Q: What does r2SCAN+rVV10 give for rhombohedral Ba$_{2}$RhPt in R3m, rhombohedral?
A: The wavelength (dip in reflectance) is 570 nm and the reflectance (dip in reflectance) is 41 %.

Q: What does DFT (r2SCAN) give for monoclinic Ca$_{2}$AgAl$_{6}$ in C2/m, monoclinic?
A: The wavelength (dip in reflectance) is 740 nm and the reflectance (dip in reflectance) is 63 %.

Task: estimate the DFT (r2SCAN) result for tetragonal La$_{4}$Ag$_{3}$Au in P4/mmm, tetragonal.
Answer: wavelength (dip in reflectance) 630 nm and reflectance (dip in reflectance) 51 %

Task: estimate the DFT (r2SCAN) result for hexagonal Zr$_{6}$In$_{2}$Al in P$\bar{6}$2m, hexagonal.
Answer: wavelength (dip in reflectance) 530 nm and reflectance (dip in reflectance) 40 %

Q: What does DFT (r2SCAN) give for tetragonal TiPd$_{5}$Ge in P4/mmm, tetragonal?
A: The wavelength (dip in reflectance) is 410 nm and the reflectance (dip in reflectance) is 60 %.

Task: estimate the DFT (r2SCAN) result for orthorhombic WRu$_{2}$Ir in Amm2, orthorhombic.
Answer: wavelength (dip in reflectance) 690 nm and reflectance (dip in reflectance) 59 %

Q: What does DFT (r2SCAN) give for trigonal BiScSbO$_{6}$ in P$\bar{3}$1c, trigonal?
A: The wavelength (dip in reflectance) is 400 nm and the reflectance (dip in reflectance) is 9 %.

Task: estimate the DFT (r2SCAN) result for monoclinic Cu$_{5}$Al in C2/m, monoclinic.
Answer: wavelength (dip in reflectance) 450 nm and reflectance (dip in reflectance) 41 %

Task: estimate the DFT (r2SCAN) result for rhombohedral Ca$_{3}$LaMg$_{8}$ in R3m, rhombohedral.
Answer: wavelength (dip in reflectance) 440 nm and reflectance (dip in reflectance) 49 %

Q: What does DFT (r2SCAN) give for Y2Zn16Ga in R3m?
A: The wavelength (dip in reflectance) is 660 nm and the reflectance (dip in reflectance) is 60 %.

Q: What does DFT (r2SCAN) give for tetragonal TaMoGa in I4mm, tetragonal?
A: The wavelength (dip in reflectance) is 420 nm and the reflectance (dip in reflectance) is 51 %.

Q: What does DFT (r2SCAN) give for Ba2Mg4GeSi3 in P-4m2?
A: The wavelength (dip in reflectance) is 750 nm and the reflectance (dip in reflectance) is 34 %.

Task: estimate the DFT (r2SCAN) result for RhPtSb in F-43m.
Answer: wavelength (dip in reflectance) 460 nm and reflectance (dip in reflectance) 37 %

Task: estimate the DFT (r2SCAN) result for Y2ScZnC in P4/mmm.
Answer: wavelength (dip in reflectance) 610 nm and reflectance (dip in reflectance) 37 %

Q: What does DFT (r2SCAN) give for tetragonal Sc$_{5}$Ag$_{4}$Au in P4/mmm, tetragonal?
A: The wavelength (dip in reflectance) is 530 nm and the reflectance (dip in reflectance) is 30 %.

Task: estimate the DFT (r2SCAN) result for orthorhombic La$_{2}$Rh$_{2}$Sb in Immm, orthorhombic.
Answer: wavelength (dip in reflectance) 460 nm and reflectance (dip in reflectance) 45 %

Task: estimate the DFT (r2SCAN) result for rhombohedral Li$_{8}$Zn$_{2}$Ge$_{3}$ in R$\bar{3}$c, rhombohedral.
Answer: wavelength (dip in reflectance) 420 nm and reflectance (dip in reflectance) 48 %

Task: estimate the DFT (r2SCAN) result for orthorhombic Sc$_{2}$ZrIr$_{3}$ in Cmmm, orthorhombic.
Answer: wavelength (dip in reflectance) 450 nm and reflectance (dip in reflectance) 39 %

Q: What does DFT (r2SCAN) give for orthorhombic Pr$_{2}$Ru$_{3}$Ge$_{5}$ in Ibam, orthorhombic?
A: The wavelength (dip in reflectance) is 450 nm and the reflectance (dip in reflectance) is 41 %.

Task: estimate the DFT (r2SCAN) result for hexagonal Mg$_{6}$AgSn in P$\bar{6}$m2, hexagonal.
Answer: wavelength (dip in reflectance) 700 nm and reflectance (dip in reflectance) 75 %

Q: What does DFT (r2SCAN) give for cubic Ba$_{3}$Ni$_{4}$Ga$_{4}$ in I$\bar{4}$3m, cubic?
A: The wavelength (dip in reflectance) is 690 nm and the reflectance (dip in reflectance) is 51 %.

Q: What does DFT (r2SCAN) give for orthorhombic Y$_{2}$Cu$_{5}$Zn$_{5}$ in Pmmm, orthorhombic?
A: The wavelength (dip in reflectance) is 410 nm and the reflectance (dip in reflectance) is 34 %.

Task: estimate the DFT (r2SCAN) result for tetragonal TaAu$_{3}$Zn$_{2}$ in P4/mmm, tetragonal.
Answer: wavelength (dip in reflectance) 440 nm and reflectance (dip in reflectance) 46 %

Task: estimate the DFT (r2SCAN) result for tetragonal Zr$_{3}$Rh in P4/mmm, tetragonal.
Answer: wavelength (dip in reflectance) 410 nm and reflectance (dip in reflectance) 46 %